DFT results

According to DFT-HSE06, S substituting for N in Ti3GeN2 (P63/mmc) (1 in 16) has a density of states within about 0.4 eV of the Fermi energy of 0.339 states/eV per atom. At the OFR2 level, the Vac_S^{0} defect (site 4 of 7) in MoS7SeTa3 (R3m) (36 atoms per supercell) shows a density of states within about 0.4 eV of the Fermi energy of 0.471 states/eV per atom. According to DFT-HSE06, the Vac_Fe^{0} defect in Fe2NiPt (I4/mmm) (32 atoms per supercell) has a density of states within about 0.4 eV of the Fermi energy of 0.335 states/eV per atom, a spin polarization near E_F of -46.88 % and a maximum spin magnetic moment on a single atom of 3.513 μB. At the r2SCAN+SOC level, Ge2LaPd (Cmcm) shows a density of states within about 0.4 eV of the Fermi energy of 0.393 states/eV per atom.